We ran LAK on r²SCAN geometries on an O atom (bonded to 1 Ga and 2 Zn; 3.97 Å from the defect) at an O vacancy (charge +2; the missing O was bonded to 1 Ga and 3 Zn; nearest metals Zn at 2.1 Å, Zn at 2.1 Å, Ga at 2.1 Å, Zn at 2.3 Å and Ga at 3.1 Å) in amorphous InGaZnO4 (remark: such values missed their lab check; a learned potential made the glass) and found that its ¹⁷O C_Q is 3.56 MHz. When an O atom (bonded to 1 In and 3 Zn; 3.14 Å from the defect) at an O vacancy holding one H (charge +1; as H on metal; the missing O was bonded to 2 In and 2 Zn; nearest metals Zn at 2.0 Å, Zn at 2.1 Å, In at 2.1 Å, In at 2.4 Å and Zn at 3.4 Å) in indium zinc oxide (amorphous, 1 In per 2 Zn) is calculated with HSE06 on r²SCAN geometries (remark: such values missed their lab check; a learned potential made the glass; the sign means little, as η is near 1), the ¹⁷O C_Q is -1.54 MHz. We ran r²SCAN with semicore states on an O atom (bonded to 1 In, 1 Ga and 2 Zn at 1.89 to 2.18 Å) in amorphous In-Ga-Zn oxide (In:Ga:Zn = 1:1:2) (defect-free, quenched sample 4) (remark: such values missed their lab check; a learned potential made the glass) and found that its ¹⁷O C_Q is 1.89 MHz. We ran HSE06 on r²SCAN geometries on an O atom (bonded to 1 Ga and 2 Zn; 3.12 Å from the defect) at an O vacancy (charge 0; the missing O was bonded to 2 In, 1 Ga and 1 Zn; nearest metals In at 1.9 Å, In at 2.2 Å, Ga at 2.4 Å, Zn at 3.0 Å and Zn at 3.4 Å) in amorphous In-Ga-Zn-O (In:Ga:Zn = 2:1:3) (remark: such values missed their lab check; a learned potential made the glass; includes a lasting rearrangement of the glass) and found that its ¹⁷O C_Q is 3.10 MHz.